Computed values

Al<sub>3</sub>La<sub>12</sub>Mg in P4/mmm, neutral Al vacancy (site 1 of 2), 32-atom cell, chemical potentials of the pure elements; r²SCAN+SOC (remark: doubtful: it includes the strain energy of another functional's geometry); E<sub>form</sub> 2.66 eV
AgCa<sub>2</sub> in I4/mcm, neutral Ag vacancy, 24-atom supercell, Ag-rich conditions; PBEsol; E<sub>form</sub> 0.90 eV
Co<sub>2</sub>Rh<sub>7</sub> in P-31m, neutral Rh vacancy (next to 2 Co and 10 Rh), 27-atom supercell, Rh-rich conditions; HSE06 (remark: not the ground state; doubtful: it includes the strain energy of another functional's geometry); E<sub>form</sub> 1.65 eV
Cs2PdH2 in I4/mmm, neutral Cs vacancy, 25-atom cell, from the pure elements; r²SCAN+D3(BJ)-ATM; E<sub>form</sub> 1.98 eV
Lu2GeSiO7 in Cm, neutral Cu interstitial, 33-atom cell, from the pure elements; BLYP+D3 (remark: doubtful: it includes the strain energy of another functional's geometry); E<sub>form</sub> 3.99 eV
Y2Sc5GaN8 in C222, neutral N vacancy (next to 1 Ga, 4 Sc and 1 Y), 32-atom cell, from the pure elements; HSE06 (remark: doubtful: it includes the strain energy of another functional's geometry); E<sub>form</sub> 3.09 eV
AlCu<sub>2</sub>Ni<sub>3</sub> in P-3, neutral Ni-on-Al antisite defect, 36-atom cell, chemical potentials of the pure elements; r2SCAN; E<sub>form</sub> 1.80 eV
Mo<sub>4</sub>S<sub>3</sub>Se<sub>2</sub>Te<sub>3</sub> in Pm, neutral Mo vacancy (next to 4 S and 2 Te), 24-atom cell, chemical potentials of the pure elements; HSE06 (remark: doubtful: it includes the strain energy of another functional's geometry); E<sub>form</sub> 5.43 eV
W<sub>2</sub>Ta<sub>3</sub> in I4/mmm, neutral Ta-on-W antisite defect, 25-atom supercell, W-rich conditions; OFR2 (remark: doubtful: it includes the strain energy of another functional's geometry); E<sub>form</sub> 0.39 eV
Zn<sub>15</sub>Rh in P312, neutral interstitial B, 48-atom supercell, Rh-rich conditions; PBEsol (remark: doubtful); E<sub>form</sub> 2.12 eV
Pb<sub>2</sub>SeTe in Pmm2, neutral Se vacancy, 32-atom cell, chemical potentials of the pure elements; HSE06 (remark: doubtful: it includes the strain energy of another functional's geometry); E<sub>form</sub> 2.30 eV
Ni<sub>5</sub>Co<sub>3</sub> in Pmm2, neutral Co-on-Ni antisite defect (site 4 of 5), 32-atom supercell, Co-rich conditions; r²SCAN+rVV10 (remark: doubtful: it includes the strain energy of another functional's geometry); E<sub>form</sub> -0.13 eV
Ti5Ga2N3 in R-3m, neutral Ti vacancy (site 2 of 3), 40-atom cell, from the pure elements; PET-OMAD-S (machine-learned potential); E<sub>form</sub> 3.44 eV
InAl5As6 in C2, neutral As vacancy (next to 3 Al and 1 In), 48-atom cell, from the pure elements; r2SCAN; E<sub>form</sub> 3.92 eV
In<sub>5</sub>CoYb in P4/mmm, neutral Yb vacancy, 28-atom cell, chemical potentials of the pure elements; PBEsol; E<sub>form</sub> 2.35 eV
V2AlN in P63/mmc, neutral V vacancy, 32-atom cell, from the pure elements; PET-MAD-S 1.6 (machine-learned potential); E<sub>form</sub> 2.05 eV